DFT results

PBEsol predicts that O interstitial at the asymmetric Σ23 (5 -14 3)/(-5 -13 6) grain boundary in bcc Mo (40.5° misorientation) (site at rank 27 of 86 in descending stability according to a machine-learned interatomic potential, solute atoms per area 0.66 nm⁻²) (remark: not checked against measurements) has a solute segregation energy with respect to the most stable solute site in bulk Mo (negative for attraction) of -1.96 eV.